Task: estimate the PBEsol result for the band of the antisymmetric Ga-C stretch of CH3 bonded to Ga (one mode per cell) at the reacting site after the step Ga(CH3)3(g) → Ga(CH3)2* + CH3* (at two bonded surface atoms (bare Si and bare Si)) on otherwise H-covered Si(110) (1.3 nm² cell) (remark: the product may have lower forms).
Answer: vibrational frequency in the harmonic approximation 560 cm^-1

Task: estimate the rev-vdW-DF2 result for the band of the skeletal bend at B bonded to two F and Ir (mixed with the Ir-F stretch of F bonded to Ir; the lower in wavenumber of 2 such; one mode per cell) at the reacting site before the step F* + BF2* → BF3 (earlier: BF3 dissociates at its bond to F) on uncovered (111) face of iridium (1.0 nm² per periodic cell) (remark: such values missed their lab check in r2SCAN+rVV10).
Answer: vibrational frequency in the harmonic approximation 417 cm^-1

Q: What does r2SCAN give for substitutional Mg on the Si site (Mg_Si) in 4H-SiC in P63mc, no. 186 (4H polytype, charge -1, nearly C3v symmetry, local vibrational mode: the highest of 4, mostly of atoms other than the defect's Mg, in a phonon gap) (remark: its lab check passed, but had no case like this)?
A: The vibrational frequency in the harmonic approximation is 706 cm^-1, the harmonic mode frequency ω (96-site supercell, Brillouin zone sampled at one point) is 704 cm^-1, the harmonic mode frequency ω (defect Mg as ²⁶Mg instead of ²⁴Mg) is 704 cm^-1 and the wavenumber ν̃ in the harmonic approximation (C-13 rather than C-12 at a site 2.08 Å away from the defect's Mg) is 689 cm^-1.

Task: estimate the HSE06 at r2SCAN's lattice result for a H–H defect pair (H_i–H_i) in zincblende ZnS (charge 0, D2d symmetry, local vibrational mode: the highest of 4, mainly a stretch of H-H).
Answer: harmonic mode frequency ω (64-site supercell, Brillouin zone sampled at one point) 4287 cm^-1

Task: estimate the PBEsol result for the band of the Hf-N stretch of N bonded to two C and Hf (mixed with the torsion of CH3 bonded to N; one mode per cell) at the reacting site after the step SiMe2(NMe2)2 → SiMe2(NMe2)* + NMe2* on adsorbate-free monoclinic HfO2(-111) (1.3 nm² per periodic cell) (remark: such values missed their lab check in r2SCAN+rVV10; the product may have lower forms; less sure, as it couples to atoms that were held).
Answer: vibrational frequency in the harmonic approximation 307 cm^-1

Q: What does r2SCAN+rVV10 give for a loss peak (mostly the O-H stretch of hydrogen-bonded OH bonded to Si) in the infrared difference spectrum (after less before, reacting groups only, field normal to the surface, 20 cm-1 line width) of the step Hf-O-H* + SiMe3(NMe2) → Hf-O-SiMe3* + HNMe2 (earlier: HfCl4 binds at O-H and loses Cl as HCl, then H2O replaces the grafted group's Cl with OH, releasing HCl (three times)) on alpha-cristobalite SiO2 (101) surface carrying 4.9 × 10¹⁴ single silanols/cm² (1.6 nm² per periodic cell) (remark: such values missed their lab check in r2SCAN+rVV10; the product may have lower forms)?
A: The vibrational frequency in the harmonic approximation is 3333 cm^-1.

Q: What does HSE06 at r2SCAN's lattice give for an In–N defect pair (In_Zn–N_O) in wurtzite ZnO in P63mc, no. 186 (charge 0, C3v symmetry, local vibrational mode: the 2nd highest of 2, 2-fold degenerate) (remark: its lab check passed, but had no case like this)?
A: The vibrational frequency in the harmonic approximation is 633 cm^-1.

Task: estimate the RPBE at r2SCAN's lattice result for a B–vacancy defect pair (B_Ge–V_Si) in zincblende Si0.5Ge0.5 (an ordered alloy, charge 0, C3v symmetry, local vibrational mode: the highest of 3, 2-fold degenerate) (remark: may depend on the cell's size and k-points).
Answer: vibrational frequency in the harmonic approximation 693 cm^-1

Task: estimate the rev-vdW-DF2 result for the band of the symmetric Ru-Al stretch of Al bonded to C, O and three Ru (mixed with the skeletal bend at Al bonded to C, O and three Ru; motion of the slab's own bonds; one mode per cell) at the reacting site after the step AlMe2(OiPr) → AlMe(OiPr)* + Me* on uncovered (0001) face of ruthenium (1.0 nm² per periodic cell) (remark: such values missed their lab check in r2SCAN+rVV10; the product may have lower forms).
Answer: vibrational frequency in the harmonic approximation 292 cm^-1

Task: estimate the r2SCAN result for a B–Ga defect pair (B_Ga–Ga_i) in wurtzite GaN in P63mc, no. 186 (charge +1, Cs symmetry, local vibrational mode: the 2nd highest of 2, in a phonon gap) (remark: its lab check passed, but had no case like this).
Answer: vibrational frequency in the harmonic approximation 502 cm^-1, harmonic local-mode frequency with boron-10 substituted for the defect's boron-11 atom 508 cm^-1 and harmonic LVM frequency for ¹⁵N instead of ¹⁴N at one nitrogen located 1.27 Å from the defect boron 493 cm^-1

Task: estimate the HSE06 result for a Si–Li defect pair (Si_Ge–Li_i) in diamond-cubic Ge in Fd-3m, no. 227 (at the measured lattice, charge +1, C2v symmetry, local vibrational mode: the highest of 6, shared by the defect's Si and Li).
Answer: harmonic mode frequency ω (64-site supercell, Brillouin zone sampled at one point) 410 cm^-1

Task: estimate the PBEsol at r2SCAN's lattice result for a Mg–Ti defect pair (Mg_Si–Ti_Si) in beta-Si3N4 in P63/m, no. 176 (charge -1, C1 symmetry, local vibrational mode: the 3rd highest of 4, mostly of atoms other than the defect's Mg, in a phonon gap) (remark: its lab check passed, but had no case like this).
Answer: vibrational frequency in the harmonic approximation 775 cm^-1

Task: estimate the r2SCAN+rVV10 result for a gain peak (mostly the rock of CH3 bonded to N; the higher in wavenumber of 2 such) in the infrared difference spectrum (after less before, reacting groups only, field normal to the surface, 20 cm-1 line width) of the step SiMe3(NMe2) → SiMe3* + NMe2* on uncovered (111) face of aluminum (1.1 nm² per periodic cell) (remark: such values missed their lab check in r2SCAN+rVV10; the product may have lower forms).
Answer: vibrational frequency in the harmonic approximation 1258 cm^-1

Task: estimate the r2SCAN+rVV10 result for the band of the Co-C stretch of CH bonded to two C and Co (mixed with the motion of the slab's own bonds; one mode per cell) at the reacting site after the step aniline → NHPh* + H* (aniline dissociates at a bond to H) on bare Co(0001) (0.8 nm² cell) (remark: such values missed their lab check in r2SCAN+rVV10; the product may have lower forms).
Answer: vibrational frequency in the harmonic approximation 311 cm^-1 and harmonic band position after H → D exchange 305 cm^-1

Q: What does PBEsol give for the band of the bend of OH bonded to Ga (5 modes per cell) at the reacting site before the step O-H* + MoO2Cl2 → O-MoO2Cl* + HCl on GaAs(110) with OH and H coadsorbed one per site on all first-layer Ga and As atoms respectively (1.4 nm² per periodic cell)?
A: The intensity-weighted harmonic frequency ΣI_iω_i/ΣI_i is 842 cm^-1.

Task: estimate the r2SCAN+rVV10 result for the band of the bend of OH bonded to Hf and two La (the highest in wavenumber of 3 such; one mode per cell) at the reacting site before the step O-H* + O-HfCl3* → (O)2HfCl2* + HCl (earlier: HfCl4 binds at O-H and loses Cl as HCl) on hydroxylated hexagonal La2O3(0001) surface with 10.0 OH/nm² (1.2 nm² per periodic cell) (remark: such values missed their lab check in r2SCAN+rVV10; one of several forms of this termination).
Answer: vibrational frequency in the harmonic approximation 851 cm^-1 and harmonic band position after H → D exchange 619 cm^-1

Task: estimate the rev-vdW-DF2 result for the band of the bend of OH bonded to Ga and In (the lower in wavenumber of 2 such; one mode per cell) at the reacting site before the step O-H* + Si2Cl6 → O-Si(SiCl3)Cl2* + HCl (SiCl3 = trichlorosilyl) on amorphous InGaZnO4 surface model (OH coverage = 6.9 nm⁻²) (1.2 nm² per periodic cell) (remark: such values missed their lab check in r2SCAN+rVV10; one small patch, and a learned potential made the glass; less sure, as it couples to atoms that were held).
Answer: vibrational frequency in the harmonic approximation 393 cm^-1

Task: estimate the rev-vdW-DF2 result for the band of the C-H stretch of CH bonded to two C and three W (one mode per cell) at the reacting site after the step RuCp2 → Ru(C5H5)* + C5H5* on uncovered (110) face of tungsten (1.1 nm² per periodic cell) (remark: such values missed their lab check in r2SCAN+rVV10; the product may have lower forms).
Answer: vibrational frequency in the harmonic approximation 2828 cm^-1

Q: What does r2SCAN+rVV10 give for a gain peak (mostly the antisymmetric deformation of CH3 bonded to Si) in the infrared difference spectrum (after less before, reacting groups only, field normal to the surface, 20 cm-1 line width) of the step O-H* + SiMe3(NMe2) → O-SiMe3* + HNMe2 on hydroxylated α-Al2O3(1-102), with 4.1 terminal OH and 4.1 bridging OH per nm² (1.2 nm² cell) (remark: such values missed their lab check in r2SCAN+rVV10; the product may have lower forms)?
A: The vibrational frequency in the harmonic approximation is 1449 cm^-1.

Q: What does RPBE at r2SCAN's lattice give for a N–O defect pair (N_P–O_P) in zincblende GaP (charge 0, Cs symmetry, local vibrational mode: the 3rd highest of 5)?
A: The harmonic mode frequency ω (64-site supercell, Brillouin zone sampled at one point) is 436 cm^-1.

Task: estimate the PBEsol at r2SCAN's lattice result for N on O's site next to Si on Y's site in cubic Y2O3 in Ia-3 (charge 0, C1 symmetry, local vibrational mode: the highest of 4, mainly a stretch of Si-N) (remark: its lab check passed, but had no case like this).
Answer: vibrational frequency in the harmonic approximation 771 cm^-1

Task: estimate the rev-vdW-DF2 result for the band of the skeletal bend at C bonded to Mo and O (mixed with the skeletal bend at Mo bonded to five C and four Cu; the 3rd highest in wavenumber of 3 such; 3 modes per cell) at the reacting site after the step Mo(CO)6 → Mo(CO)5* + CO* on uncovered (111) face of copper (0.9 nm² per periodic cell) (remark: such values missed their lab check in r2SCAN+rVV10; the product may have lower forms).
Answer: intensity-weighted harmonic frequency ΣI_iω_i/ΣI_i 349 cm^-1

Task: estimate the r2SCAN+rVV10 result for the band of the bend of NH bonded to C and two Mo (mixed with the bend of CH bonded to two C and Mo; the 3rd highest in wavenumber of 3 such; one mode per cell) at the reacting site after the step aniline → NHPh* + H* (aniline dissociates at a bond to H) on uncovered (110) face of molybdenum (1.1 nm² per periodic cell) (remark: such values missed their lab check in r2SCAN+rVV10; the product may have lower forms).
Answer: vibrational frequency in the harmonic approximation 727 cm^-1

Task: estimate the HSE06 at r2SCAN's lattice result for a Cl–H defect pair (Cl_Se–H_i) in zincblende ZnSe in F-43m, no. 216 (charge 0, C2v symmetry, local vibrational mode: the 3rd highest of 4, a bend or wag of H across its bonds to Zn and Zn).
Answer: harmonic mode frequency ω (64-site supercell, Brillouin zone sampled at one point) 586 cm^-1